Calculated properties

Task: estimate the r²SCAN result for TlZnAsO4 (P21).
Answer: C44 20.7 GPa, C55 18.4 GPa, C66 14.3 GPa, C15 -3.1 GPa, C25 2.6 GPa and C35 -2.0 GPa

Task: estimate the r²SCAN result for Sm2MgGe2 (P4/mbm).
Answer: Δa/a0 in percent at a ΔV/V0 of 1% 0.37 and percent change in lattice parameter c per 1% change in volume 0.26

Q: What does r²SCAN give for the barium strontium lead fluoride BaSr2PbF8 (I4/mmm)?
A: The electron-phonon contribution to the band gap temperature coefficient at 300 K (fixed lattice) is -2.20 meV/K, the electron-phonon zero-point renormalization of the band gap (fixed lattice) is -925 meV and the explicit electron-phonon contribution to the Eg shift at 300 K (zero-point plus thermal) is -1291 meV.

Q: What does HSE06 with spin–orbit coupling give for electrons in Ba3MgSi2O8 (P-3)?
A: The S (300 K, doping 1e+18 cm⁻³) is -570 uV/K, the S (300 K, doping 1e+19 cm⁻³) is -374 uV/K, the S (300 K, doping 1e+20 cm⁻³) is -193 uV/K and the S (300 K, doping 1e+21 cm⁻³) is -60 uV/K.

Q: What does r2SCAN with spin–orbit coupling give for Ba2PCl (R-3m) (remark: The undoped crystal's own electrons and holes change the coefficient by 10 μV/K or more up to 10¹⁸ per cm³ at 900 K, and the second set's often at heavier doping and lower temperature too. Those values hang on the gap, and on giving electrons and holes the same relaxation time. r2SCAN usually makes a gap too narrow. HSE06 gives these bands a gap of 1.81 eV)?
A: The electrical conductivity per relaxation time σ/τ of the undoped material at 900 K is 0.0077 ×10¹⁸ per Ω m s.

Q: What does HSE06 with spin–orbit coupling give for electrons as charge carriers in lanthanum molybdenum oxide LaMoO5 (P21/c)?
A: The S (300 K, doping 1e+18 cm⁻³) is -654 uV/K, the S (300 K, doping 1e+19 cm⁻³) is -456 uV/K, the S (300 K, doping 1e+20 cm⁻³) is -258 uV/K and the S (300 K, doping 1e+21 cm⁻³) is -71 uV/K.

Q: What does r²SCAN give for the holmium scandium sulfide HoScS3 (Pnma) (600 K)?
A: The lattice thermal conductivity (kL) is 1.1 W m⁻¹ K⁻¹, the lattice thermal conductivity κl in the absence of isotopic disorder is 1.1 W m⁻¹ K⁻¹, the lattice thermal conductivity at a grain size of 100 nm is 1.0 W m⁻¹ K⁻¹, the phonon thermal diffusivity Dph is 0.57 mm²/s, the isochoric volumetric heat capacity is 1.92 MJ/(m³ K) and the heat-capacity-weighted relative anharmonic linewidth (% of phonon frequency) is 6.3.

Q: What does HSE06 with spin–orbit coupling give for the yttrium iridium germanide YIrGe2 (Immm)?
A: The intrinsic σ/τ along c at 300 K is 100 ×10¹⁸ per Ω m s, the intrinsic σ/τ along c at 600 K is 100 ×10¹⁸ per Ω m s and the intrinsic σ/τ along c at 900 K is 100 ×10¹⁸ per Ω m s.

Q: What does r²SCAN give for half-Heusler HfRhSb?
A: The constant-volume specific heat (Cv, 298 K) is 0.177 J/g·K.

Task: estimate the r²SCAN result for h-ScRuSi.
Answer: rms Fermi velocity 0.43 ×10⁶ m/s, logarithmic average phonon frequency ω_log 26 meV, root-mean-square phonon energy ħω_2 weighted by electron–phonon coupling 30 meV, product λ⟨ω²⟩ of electron-phonon coupling strength and mean-square phonon energy 310 meV², energy below which phonons contribute 50% of the EPC constant λ 28 meV and maximum phonon energy 55 meV

Q: What does r2SCAN+U give for the barium niobium molybdenum oxide Ba3Nb2MoO9 (P-3m1)?
A: The F_vib including zero-point energy at 50 K is 56 meV atom⁻¹, the F_vib including zero-point energy at 100 K is 54 meV atom⁻¹, the F_vib including zero-point energy at 200 K is 43 meV atom⁻¹, the F_vib including zero-point energy at 298 K is 23 meV atom⁻¹, the F_vib including zero-point energy at 600 K is -74 meV atom⁻¹ and the F_vib including zero-point energy at 1000 K is -261 meV atom⁻¹.

Q: What does r²SCAN give for the iridium silicide Ir4Si5 (P21/m) (600 K)?
A: The 50% thermal conductivity accumulation frequency is 60 cm-1 and the 90% thermal conductivity accumulation frequency is 136 cm-1.